Q: What does HSE06 hybrid DFT give for C16H30N2O4 (space group C2, No. 5)?
A: The computed lowest direct bandgap is 6.65 eV and the computed E_g (with SOC) is 6.64 eV.

Q: What does HSE06 hybrid DFT give for Ca2RuO4 (space group Pbca, No. 61)?
A: The computed lowest direct bandgap is 2.09 eV.